First-principles data

ordered Ag2Te0.5S2.5 [I4/m, No. 87]; Boltzmann equation in r²SCAN+rVV10; mode-averaged phonon linewidth normalized by frequency at room temperature in r2SCAN with van der Waals corrections: 11.1 %
Ag2HgSnTe4 [I-4, No. 82], temperature: 300; Boltzmann equation in r²SCAN+rVV10; mode-averaged phonon linewidth normalized by frequency at room temperature in r2SCAN with van der Waals corrections: 5.9 %; relative coherence contribution to the lattice thermal conductivity at room temperature (BTE, r2SCAN): 14.65 %
ordered AgTe0.5S1.5 [Cc, No. 9]; Boltzmann equation in r²SCAN+rVV10; mode-averaged phonon linewidth normalized by frequency at room temperature in r2SCAN with van der Waals corrections: 8.5 %
In2BiAs [I-42d]; Boltzmann equation in r²SCAN+rVV10; mode-averaged phonon linewidth normalized by frequency at room temperature in r2SCAN with van der Waals corrections: 1.6 %
Br2La2Rh [P-3m1, No. 164], temperature: 300; Boltzmann equation in r²SCAN+D4; mode-averaged phonon linewidth normalized by frequency at room temperature in r2SCAN with van der Waals corrections: 2.8 %; relative coherence contribution to the lattice thermal conductivity at room temperature (BTE, r2SCAN): 5.27 %